With r2SCAN meta-GGA, we obtain for the TiGe2–BP(001) interface an interface energy of 1.20 J/m². With HSE06 hybrid DFT, we obtain for interfacial B occupying Ge or Si lattice sites in the SiO2/Si0.5Ge0.5(001) heterostructure (areal density 1.62 × 10¹⁴ cm⁻²) (remark: an idealized interface; this method failed its lab check) a segregation energy (from the interior of Si0.5Ge0.5) of -0.23 eV. Calculations on orthorhombic Ru5Si3(110) on top of full-Heusler Co2MnAl(110) with r2SCAN+rVV10 yield a work of separation of 4.97 J/m², a shortest distance across of 2.30 Å and a contact potential of 0.01 eV. Calculations on crystalline TaVC2 on amorphous HfO2 with r2SCAN meta-GGA (remark: a learned potential made the glass) yield a work function of the parted electrode of 3.835 eV and a unrelaxed work of separation of 1.665 J/m². With r2SCAN+rVV10 with HSE06 band edges, we obtain for Al(111) on PbWO4(101) (scheelite structure) an electron barrier of 1.50 eV. With r2SCAN meta-GGA, we obtain for the PdSn4–3C-SiC(001) interface an interface energy of 1.31 J/m². Calculations on hexagonal Ru(0001) on top of cubic YMg(111) with r2SCAN+rVV10 yield a work of separation of 3.24 J/m², a shortest distance across of 2.69 Å and a contact potential of 2.37 eV. Calculations on cubic CdSe(100) on top of tetragonal ZnSnAs2(100), fit 3 with r2SCAN+rVV10 (remark: not checked against measurements) yield a valence offset (film less substrate) of -0.65 eV and a conduction offset (film less substrate) of 0.00 eV.